* bare AlN(101̄0) surface, Si atom (bonded to 3 H and N) of intact adsorbed SiH3(NiPr2), areal coverage of 1.08 per square nanometer: r2SCAN ΔSCF on r2SCAN+rVV10 geometries (remark: not checked against measurements; at best metastable, as a reacted form is lower) core-level Si 2p3/2 binding-energy shift (relative to Si bonded to 3 H and N in gaseous SiH3(NiPr2)) 0.49 eV, initial-state part of the Si 2p3/2 shift (relative to Si bonded to 3 H and N in gaseous SiH3(NiPr2)) 1.99 eV, final-state (screening) part of the Si 2p3/2 shift (relative to Si bonded to 3 H and N in gaseous SiH3(NiPr2)) -1.50 eV
* bare Ge(100) in the p(2×2) buckled-dimer reconstruction, Si atom (in C4H13N2Si; bonded to H and 2 N, and to Ge of the surface) of the adsorbed product of the step SiH(NMe2)3 → SiH(NMe2)2* + NMe2*, areal coverage of 0.78 per square nanometer: HSE06 ΔSCF on r2SCAN+rVV10 geometries (remark: not checked against measurements; the product may have lower forms) core-level Si 2p3/2 binding-energy shift (relative to Si bonded to H and 3 N in gaseous SiH(NMe2)3) -0.34 eV
* amorphous SiO₂ after drying, with 1.4 free OH/nm² and exposed, strained Si centers, Si atom (bonded to 2 H and 2 N) of intact adsorbed SiH2(NEt2)2, areal coverage of 0.69 per square nanometer: r2SCAN ΔSCF on r2SCAN+rVV10 geometries (remark: not checked against measurements; one small patch, and a learned potential made the glass; the surface is metastable, as it has a lower form; at best metastable, as a reacted form is lower) core-level Si 2p3/2 binding-energy shift (relative to Si bonded to 2 H and 2 N in gaseous SiH2(NEt2)2) 1.36 eV, initial-state part of the Si 2p3/2 shift (relative to Si bonded to 2 H and 2 N in gaseous SiH2(NEt2)2) 2.18 eV, final-state (screening) part of the Si 2p3/2 shift (relative to Si bonded to 2 H and 2 N in gaseous SiH2(NEt2)2) -0.82 eV
* bare anatase-phase TiO₂ (101) substrate, Si atom (in SiH2; bonded to 2 H, and to 2 O of the surface) of the adsorbed product of the step SiH3* → SiH2* + H* (earlier: SiH3(NiPr2) dissociates at its bond to NiPr2), areal coverage of 0.86 per square nanometer: HSE06 ΔSCF on r2SCAN+rVV10 geometries (remark: not checked against measurements; the product may have lower forms) core-level Si 2p3/2 binding-energy shift (relative to Si bonded to 3 H and N in gaseous SiH3(NiPr2)) 0.67 eV
* (0001) face of wurtzite-structure ZnO after hydroxylation, carrying 5.6 OH bridges per nm², Si atom (in SiH3; bonded to 3 H, and to O of the surface) of the adsorbed product of the step O-H* + SiH3(NiPr2) → O-SiH3* + HNiPr2, areal coverage of 0.92 per square nanometer: r2SCAN ΔSCF on r2SCAN+rVV10 geometries (remark: not checked against measurements; the slab has an unscreened polarization field; the product may have lower forms) core-level Si 2p3/2 binding-energy shift (relative to Si bonded to 3 H and N in gaseous SiH3(NiPr2)) -1.79 eV, initial-state part of the Si 2p3/2 shift (relative to Si bonded to 3 H and N in gaseous SiH3(NiPr2)) -0.76 eV, final-state (screening) part of the Si 2p3/2 shift (relative to Si bonded to 3 H and N in gaseous SiH3(NiPr2)) -1.03 eV
* bare monoclinic HfO2(001), Si atom (in H7NSi3; bonded to 3 H and N) of reacted trisilylamine (split into H8NSi3 (on Hf and O) and H (on Hf)), coverage 0.95 per nm²: PBEsol ΔSCF on r2SCAN+rVV10 geometries (remark: not checked against measurements; the surface is metastable, as it has a lower form; other products may be lower) core-level Si 2p3/2 binding-energy shift (relative to Si bonded to 3 H and N in gaseous SiH3(NSi2H6)) -0.78 eV
* clean monoclinic ZrO₂(001) slab, Si atom (in C3H9Si; bonded to 3 C, and to O of the surface) of reacted SiMe3Cl (split into C3H9Si (on O) and Cl (on Zr)), areal coverage of 0.93 per square nanometer: HSE06 ΔSCF on r2SCAN+rVV10 geometries (remark: not checked against measurements; the surface is metastable, as it has a lower form; other products may be lower) core-level Si 2p3/2 binding-energy shift (relative to Si bonded to 3 C and Cl in gaseous SiMe3Cl) -0.89 eV
* bare Cu₂O(111) surface, Si atom (in C3H9Si; bonded to 3 C, and to O of the surface) of reacted SiHMe3 (split into C3H9Si (on O) and OH (with O from the slab, with no bond to the surface)), areal coverage of 0.81 per square nanometer: PBEsol ΔSCF on r2SCAN+rVV10 geometries (remark: not checked against measurements; another termination may be more stable; the surface is metastable, as it has a lower form; includes a rearrangement of the slab; other products may be lower) core-level Si 2p3/2 binding-energy shift (relative to Si bonded to H and 3 C in gaseous SiHMe3) 0.44 eV
* clean α-Al₂O₃(0001) surface, Si atom (in C2H6ClSi; bonded to 2 C and Cl, and to O of the surface) of reacted SiMe2Cl2 (split into C2H6ClSi (on O) and Cl (on Al)), areal coverage of 0.73 per square nanometer: PBEsol ΔSCF on r2SCAN+rVV10 geometries (remark: not checked against measurements; other products may be lower) core-level Si 2p3/2 binding-energy shift (relative to Si bonded to 2 C and 2 Cl in gaseous SiMe2Cl2) -1.21 eV
* TiN(111) covered by 2/3 ML O + 1/3 ML OH, both on the N sites that continue the bulk lattice, Si atom (in Cl5Si2; bonded to 2 Cl and Si, and to O of the surface) of the adsorbed product of the step O-H* + Si2Cl6 → O-Si(SiCl3)Cl2* + HCl (SiCl3 = trichlorosilyl), areal coverage of 1.08 per square nanometer: RPBE ΔSCF on r2SCAN+rVV10 geometries (remark: not checked against measurements; an idealized termination; the product may have lower forms) core-level Si 2p3/2 binding-energy shift (relative to Si bonded to 3 Cl and Si in gaseous Si2Cl6, after adding the adsorbate-free surface's work function) -2.81 eV
* adsorbate-free Ru (0001) facet, Si atom (bonded to 2 H and 2 N) of intact adsorbed SiH2(NEt2)2, areal coverage of 0.63 per square nanometer: r2SCAN ΔSCF on r2SCAN+rVV10 geometries (remark: not checked against measurements; at best metastable, as a reacted form is lower; a charge-transfer final state, so the main line may lie higher) core-level Si 2p3/2 binding-energy shift (relative to Si bonded to 2 H and 2 N in gaseous SiH2(NEt2)2, after adding the adsorbate-free surface's work function) 0.07 eV, final-state (screening) part of the Si 2p3/2 shift (relative to Si bonded to 2 H and 2 N in gaseous SiH2(NEt2)2, after adding the adsorbate-free surface's work function) -1.61 eV
* adsorbate-free Pt (111) facet, Si atom (in SiH; bonded to H, and to 3 Pt of the surface) of reacted SiH2I2 (split into SiH (on Pt), H (on Pt) and 2 × I (on Pt)), areal coverage of 0.94 per square nanometer: r2SCAN ΔSCF on r2SCAN+rVV10 geometries (remark: not checked against measurements; other products may be lower) core-level Si 2p3/2 binding-energy shift (relative to Si bonded to 2 H and 2 I in gaseous SiH2I2, after adding the adsorbate-free surface's work function) -2.63 eV, initial-state part of the Si 2p3/2 shift (relative to Si bonded to 2 H and 2 I in gaseous SiH2I2, after adding the adsorbate-free surface's work function) 0.28 eV, final-state (screening) part of the Si 2p3/2 shift (relative to Si bonded to 2 H and 2 I in gaseous SiH2I2, after adding the adsorbate-free surface's work function) -2.91 eV
* GaN(0001), with OH on three in four of the top Ga atoms and H2O on the rest, Si atom (in C3H9Si; bonded to 3 C, and to O of the surface) of reacted SiMe3Cl (split into C3H10OSi (with OH from the slab, with no bond to the surface) and Cl (on Ga)), coverage 0.95 per nm²: HSE06 ΔSCF on r2SCAN+rVV10 geometries (remark: not checked against measurements; the slab has an unscreened polarization field; the surface is metastable, as it has a lower form; other products may be lower) core-level Si 2p3/2 binding-energy shift (relative to Si bonded to 3 C and Cl in gaseous SiMe3Cl) -1.10 eV
* beta-Si₃N₄ (0001) (clean surface), Si atom (bonded to 3 H and N; one of 3 alike) of intact adsorbed trisilylamine, areal coverage of 0.67 per square nanometer: HSE06 ΔSCF on r2SCAN+rVV10 geometries (remark: not checked against measurements; the surface is metastable, as it has a lower form; at best metastable, as a reacted form is lower) core-level Si 2p3/2 binding-energy shift (relative to Si bonded to 3 H and N in gaseous SiH3(NSi2H6)) 0.71 eV
* TaN(100) (cubic, clean, distorted), Si atom (bonded to 2 H and 2 N, and to N of the surface) of intact adsorbed SiH2(NHtBu)2, areal coverage of 0.65 per square nanometer: r2SCAN ΔSCF on r2SCAN+rVV10 geometries (remark: not checked against measurements; the thin slab distorts; the surface is metastable, as it has a lower form; the slab is probably too thin, so it may be 0.4 eV off) core-level Si 2p3/2 binding-energy shift (relative to Si bonded to 2 H and 2 N in gaseous SiH2(NHtBu)2, after adding the adsorbate-free surface's work function) -0.57 eV, initial-state part of the Si 2p3/2 shift (relative to Si bonded to 2 H and 2 N in gaseous SiH2(NHtBu)2, after adding the adsorbate-free surface's work function) 2.12 eV, final-state (screening) part of the Si 2p3/2 shift (relative to Si bonded to 2 H and 2 N in gaseous SiH2(NHtBu)2, after adding the adsorbate-free surface's work function) -2.69 eV
* Si(100)-(2×1), with one NH2 and one H on each dimer, and every NH2 on the same side of the row, Si atom (in ClH2Si; bonded to 2 H and Cl, and to N of the surface) of the adsorbed product of the step N-H* + SiH2Cl2 → N-SiH2Cl* + HCl, coverage 0.85 per nm²: PBEsol ΔSCF on r2SCAN+rVV10 geometries (remark: not checked against measurements; the product may have lower forms) core-level Si 2p3/2 binding-energy shift (relative to Si bonded to 2 H and 2 Cl in gaseous SiH2Cl2) -2.91 eV
* bare β-Ga2O3(010), Si atom (in C4H12NSi; bonded to N and 2 C, and to O of the surface) of reacted SiMe2(NMe2)2 (split into C4H12NSi (on Ga and O) and C2H6N (on Ga)), coverage 0.73 per nm²: r2SCAN ΔSCF on r2SCAN+rVV10 geometries (remark: not checked against measurements; the surface is metastable, as it has a lower form; other products may be lower) core-level Si 2p3/2 binding-energy shift (relative to Si bonded to 2 N and 2 C in gaseous SiMe2(NMe2)2) 1.75 eV, initial-state part of the Si 2p3/2 shift (relative to Si bonded to 2 N and 2 C in gaseous SiMe2(NMe2)2) 2.77 eV, final-state (screening) part of the Si 2p3/2 shift (relative to Si bonded to 2 N and 2 C in gaseous SiMe2(NMe2)2) -1.02 eV
* Mo(110) surface with a 1/2 ML (2×1) oxygen overlayer in threefold sites, Si atom (bonded to 4 O) of intact adsorbed Si(OEt)4, areal coverage of 0.89 per square nanometer: r2SCAN ΔSCF on r2SCAN+rVV10 geometries (remark: not checked against measurements; at best metastable, as a reacted form is lower) core-level Si 2p3/2 binding-energy shift (relative to Si bonded to 4 O in gaseous Si(OEt)4, after adding the adsorbate-free surface's work function) 0.61 eV, initial-state part of the Si 2p3/2 shift (relative to Si bonded to 4 O in gaseous Si(OEt)4, after adding the adsorbate-free surface's work function) 2.18 eV, final-state (screening) part of the Si 2p3/2 shift (relative to Si bonded to 4 O in gaseous Si(OEt)4, after adding the adsorbate-free surface's work function) -1.57 eV
* unfunctionalized (0001) face of hexagonal La₂O₃, Si atom (bonded to N and 3 C; one of 2 alike) of intact adsorbed SiMe3(NHSiMe3), areal coverage of 0.83 per square nanometer: PBEsol ΔSCF on r2SCAN+rVV10 geometries (remark: not checked against measurements; a little less sure, as it converged slowly) core-level Si 2p3/2 binding-energy shift (relative to Si bonded to N and 3 C in gaseous SiMe3(NHSiMe3)) -0.51 eV
* bare amorphous InGaZnO₄ substrate, Si atom (in a molecule with no bond to the surface; bonded to 4 C) of intact adsorbed SiMe4, areal coverage of 0.86 per square nanometer: PBEsol ΔSCF on r2SCAN+rVV10 geometries (remark: not checked against measurements; one small patch, and a learned potential made the glass) core-level Si 2p3/2 binding-energy shift (relative to Si bonded to 4 C in gaseous SiMe4) 0.38 eV
* clean NiSi(010) surface (indexed in Pnma with b as the shortest axis), Si atom (bonded to 2 C and 2 Cl) of intact adsorbed SiMe2Cl2, areal coverage of 0.89 per square nanometer: PBEsol ΔSCF on r2SCAN+rVV10 geometries (remark: not checked against measurements; the thin slab distorts; the surface is metastable, as it has a lower form; at best metastable, as a reacted form is lower) core-level Si 2p3/2 binding-energy shift (relative to Si bonded to 2 C and 2 Cl in gaseous SiMe2Cl2, after adding the adsorbate-free surface's work function) -0.85 eV
* hydroxylated rutile SnO₂(110), 4.7 OH_t and 4.7 OH_b per nm², Si atom (in SiH3; bonded to 3 H, and to O of the surface) of the adsorbed product of the step O-H* + SiH3(NiPr2) → O-SiH3* + HNiPr2, areal coverage of 0.78 per square nanometer: PBEsol ΔSCF on r2SCAN+rVV10 geometries (remark: not checked against measurements; the product may have lower forms) core-level Si 2p3/2 binding-energy shift (relative to Si bonded to 3 H and N in gaseous SiH3(NiPr2)) -0.43 eV
* adsorbate-free Cu (100) facet, Si atom (in H8NSi3; bonded to 2 H and N, and to 4 Cu of the surface) of reacted trisilylamine (split into H8NSi3 (on Cu) and H (on Cu)), areal coverage of 0.99 per square nanometer: RPBE ΔSCF on r2SCAN+rVV10 geometries (remark: not checked against measurements; other products may be lower) core-level Si 2p3/2 binding-energy shift (relative to Si bonded to 3 H and N in gaseous SiH3(NSi2H6), after adding the adsorbate-free surface's work function) -2.30 eV